YMn₂Si₂ (space group I4/mmm) | r²SCAN | plasma frequency ωp: 3.32 eV | √⟨v_F²⟩: 4.25 ×10⁵ m/s | ρ0 × λ: 19.2 ×10⁻¹⁶ Ω m² | lowest free-carrier plasma energy: 3.19 eV | maximum Drude plasma frequency: 3.57 eV | ρλ product along the best axis: 18.0 ×10⁻¹⁶ Ω m²
LuCu₂ (space group Imma) | r²SCAN | plasma frequency ωp: 4.95 eV | √⟨v_F²⟩: 5.51 ×10⁵ m/s | ρ0 × λ: 11.9 ×10⁻¹⁶ Ω m² | lowest free-carrier plasma energy: 4.16 eV | maximum Drude plasma frequency: 6.06 eV | ρλ product along the best axis: 8.43 ×10⁻¹⁶ Ω m²
Cr₂MnFe (space group Pmmm) | r²SCAN | plasma frequency ωp: 3.02 eV | √⟨v_F²⟩: 2.63 ×10⁵ m/s | ρ0 × λ: 15.8 ×10⁻¹⁶ Ω m² | lowest free-carrier plasma energy: 1.99 eV | maximum Drude plasma frequency: 3.47 eV | ρλ product along the best axis: 11.9 ×10⁻¹⁶ Ω m²
Sc5Ag (space group P4/mmm) | r²SCAN | plasma frequency ωp: 2.91 eV | √⟨v_F²⟩: 3.00 ×10⁵ m/s | ρ0 × λ: 18.6 ×10⁻¹⁶ Ω m² | lowest free-carrier plasma energy: 1.73 eV | maximum Drude plasma frequency: 3.35 eV | ρλ product along the best axis: 14.5 ×10⁻¹⁶ Ω m²
La₃IrGa₃Sn₂ (space group P6̄2m) | r²SCAN | plasma frequency ωp: 2.76 eV | √⟨v_F²⟩: 4.24 ×10⁵ m/s | ρ0 × λ: 30.0 ×10⁻¹⁶ Ω m² | lowest free-carrier plasma energy: 2.50 eV | maximum Drude plasma frequency: 3.22 eV | ρλ product along the best axis: 19.8 ×10⁻¹⁶ Ω m²
ScMo4 (space group I4/m) | r²SCAN | plasma frequency ωp: 5.13 eV | √⟨v_F²⟩: 4.45 ×10⁵ m/s | ρ0 × λ: 9.19 ×10⁻¹⁶ Ω m² | lowest free-carrier plasma energy: 4.92 eV | maximum Drude plasma frequency: 5.54 eV | ρλ product along the best axis: 8.16 ×10⁻¹⁶ Ω m²
SrZrSb₂ (space group R3m) | r²SCAN+rVV10 | plasma frequency ωp: 2.48 eV | √⟨v_F²⟩: 5.43 ×10⁵ m/s | ρ0 × λ: 45.4 ×10⁻¹⁶ Ω m² | lowest free-carrier plasma energy: 2.03 eV | maximum Drude plasma frequency: 2.67 eV | ρλ product along the best axis: 39.9 ×10⁻¹⁶ Ω m²
MgCoRuGe (space group F4̄3m) | r²SCAN | plasma frequency ωp: 4.69 eV | √⟨v_F²⟩: 6.28 ×10⁵ m/s | ρ0 × λ: 14.3 ×10⁻¹⁶ Ω m²